{"formula": "MnCo2Al", "sg": "Fm-3m", "case": "Rh substituting for Co, 1 in 16", "xc": "PET-OMat-S (machine-learned potential)", "energy of substitution [eV]": -0.47}